First-principles data

Crystal & Space group & Theory & Result \\
\hline
CrZrO4 & P2/c & HSE06 & maximum absolute local magnetic moment on Cr (atomic-sphere integration) 1.66 μ_B \\
CsMnPO$_{3}$F$_{3}$ & C222$_{1}$, #20 & HSE06 & maximum absolute local magnetic moment on Mn (atomic-sphere integration) 3.24 μ_B \\
Ta3Te4Se2 & P3m1 & HSE06 & maximum absolute local magnetic moment on Ta (atomic-sphere integration) 0.44 μ_B \\
LaCuF$_{5}$ & C2/c, #15 & HSE06 & maximum absolute local magnetic moment on Cu (atomic-sphere integration) 0.82 μ_B \\
LiTi$_{3}$Se$_{6}$ & P$\bar{3}$m1, #164 & HSE06 & maximum absolute local magnetic moment on Ti (atomic-sphere integration) 0.43 μ_B \\
SrCu3O4 & Pm-3n & HSE06 & maximum absolute local magnetic moment on Cu (atomic-sphere integration) 0.67 μ_B \\
Ag$_{4}$BiF$_{10}$ & I4/m, #87 & HSE06 & maximum absolute local magnetic moment on Ag (atomic-sphere integration) 0.50 μ_B; maximum absolute local magnetic moment on F (atomic-sphere integration) 0.19 μ_B \\
Li$_{2}$TlCoO$_{4}$ & I$\bar{4}$2m, #121 & HSE06 & maximum absolute local magnetic moment on Co (atomic-sphere integration) 2.92 μ_B; maximum absolute local magnetic moment on O (atomic-sphere integration) 0.18 μ_B \\